YAlGe (Cmcm) | r2SCAN+D3(BJ) | calculated band-gap energy: 0.0 eV